First-principles data

## ordered Ge0.5Si2.5C (R3m, rhombohedral)
GFN1-xTB (tight binding) results
remark: doubtful: it relaxed to a cell whose proportions differ from the given one's by over 8%
atomic volume: 16.5 Å³/atom

## AgNaKI3 (Pmm2, orthorhombic)
HSE06@PBE results
calculated electronic band gap: 3.43 eV

## In2B3P5 (Fmm2, orthorhombic), at 0.5 GPa
LDA results
DOS near E_F (about ±0.2 eV): 0.084 states/eV per atom

## Ti3CaSr2O9 (P4/mmm, tetragonal), at 4.5 GPa
PBEsol results
calculated smallest direct gap: 2.237 eV